[HSE06 hybrid DFT] wurtzite ZnO doped with 16.7% Sr on the cation sites, stress-free, one quasi-random Zn40Sr8O48 cell (remark: not checked against measurements): electromechanical coupling factor kt² = 9.4 %
[CCSD(T)//ωB97X-D3(BJ)] gas-phase negative ion formation via e⁻ + CdCl2 → CdCl + Cl⁻ (remark: not checked against measurements): thermodynamic energy threshold E_thr at 0 K = 0.34 eV
[PBE0-D3(BJ) on r2SCAN+rVV10 geometries] amorphous carbon-doped silicon oxide (SiCOH) with a methyl/Si molar ratio of two thirds (represented by Si27C18O45H54), reaction Si-CH3 + CH3OH → Si-OCH3 + CH4 of one molecule with one Si-CH3 bond, mean over 3 typical bonds (remark: barely checked against measurements; the glass is a bond-switching model; probably about 0.2 eV too low, to judge by coupled cluster on molecules): saddle-point energy (isolated molecule + pristine glass taken as zero) = 1.89 eV, Ea (from the molecule's lowest state next to the bond) = 2.15 eV
[RPBE] rock-salt TiN (Fm-3m), O on N's site (remark: not checked against measurements): Ω_rel = 1.3 Å3, rate of change of formation energy with (001) in-plane biaxial tensile strain = -33 meV/%, formation energy change per unit tensile strain under [100] uniaxial stress = -13 meV/%
[rev-vdW-DF2//r2SCAN+rVV10] a-Al2O3 (7.2 OH/nm²), reaction Mo(CO)6 → Mo(CO)5* + CO at a full inhibitor layer of hexanethiol (bound by HexSH + OH* → C6H13S* + H2O; 4.5 per nm²), 1.11 nm² cell (remark: not checked against measurements; from a constrained structure, not a true saddle; one patch of a glass that a learned potential made; the slab has a lower form): ΔETS (vs. separated reactants) = 4.82 eV, transition-state energy relative to the adsorbed state = 5.19 eV
[transition-state theory on rev-vdW-DF2//r2SCAN+rVV10] β-Si3N4(0001) slab carrying 6.0 OH and 6.0 NH surface groups per nm², MoCl5 adsorbed on a full inhibitor layer of (dimethylamino)trimethylsilane (bound by SiMe3(NMe2) + H* → SiC3H9* + C2H7N; 2.0 per nm²), less one molecule per cell,, 1.50 nm² cell (remark: not checked against measurements; the slab has a lower form; with estimated vibrations): activation energy for molecular desorption from the Arrhenius equation at 400 °C = 1.15 eV, common logarithm of k_des in s⁻¹ for the molecularly adsorbed species leaving intact at 250 °C = 6.5, common logarithm of k_des in s⁻¹ for the molecularly adsorbed species leaving intact at 400 °C = 9.0, common logarithm of k_des in s⁻¹ for the molecularly adsorbed species leaving intact at 550 °C = 10.5
[RPBE//rev-vdW-DF2] the reaction Al(N(CH3)2)(Me-amd)* → Al(N(CH3)2)* + Me-amd* on Al/Co-terminated CoAl(110), Me-amd: N,N'-dimethylacetamidinate: transition-state energy relative to the adsorbed reactant = 0.89 eV
[HSE06 hybrid DFT] tetragonal (P42/nmc) Hf0.5Zr0.5O2 with Si on 12.5% of the cation sites, stress-free, one quasi-random Hf14Zr14Si4O64 cell (remark: not checked against measurements; the tetragonal cell is distorted, and is tetragonal only on average; the cell is held, and may deform if free): ε∞ (mean) = 4.36
[DFT (PBEsol)] polar orthorhombic (Pca21) HfO2 with Sn on 3.12% of the cation sites, stress-free, one quasi-random Hf31SnO64 cell, uniform polarization reversal with oxygen crossing the cation planes, through Pbcm (remark: the same calculation in r2SCAN+rVV10 missed its lab check; real films switch at far lower fields): Ec (intrinsic, max. path slope, forward) = 17.6 MV/cm, intrinsic coercive field for backward switching, from the steepest slope of the energy path = 17.6 MV/cm
[r2SCAN meta-GGA] interstitial H at the coincidence interface of NiAl(110) with bcc Ta(110), one solute atom per 0.70 nm², matched at 2:3 surface cells, rotated by 0°, Ta strained by 0.1% and 0.1% (remark: not checked against measurements; an idealized interface, with no sites tried inside the Ta; the conductor would break within itself first): E_seg^FS, interstitial solute from bulk NiAl to the NiAl fracture surface (negative = bound) = -1.19 eV
[binary-encounter-Bethe (BEB) theory on Hartree-Fock orbitals with an ωB97M-V threshold] gaseous WOBr, name: bromooxotungsten (remark: not checked against measurements; Hartree-Fock's electronic state may differ from DFT's): k_ion (Maxwellian electrons, kBT = 2 eV) = 2.8e-16 m³/s, k_ion (Maxwellian electrons, kBT = 3 eV) = 2.2e-15 m³/s, k_ion (Maxwellian electrons, kBT = 5 eV) = 1.4e-14 m³/s, k_ion (Maxwellian electrons, kBT = 10 eV) = 7.1e-14 m³/s
[r2SCAN meta-GGA] Ge dangling bond (backed by two Ge and one O) with added OH near the interface of HfO2 on Ge(001), 0.3 Å into the Ge from interface 2, the lower (001) face of Ge against HfO2 (remark: one site in one model; the site was built around H, so may be tight; a lower structure may be missing; the passivant also bonds to other atoms; includes a wider rearrangement of the stack; not checked against measurements): passivation reaction energy (negative if exothermic) exchanging atoms with O2 molecules and H2 molecules (Fermi level at mid-gap of Ge) = -3.32 eV, E(products) − E(reactants) for passivation by H2O yielding 1/2 H2, with εF at germanium midgap = -0.84 eV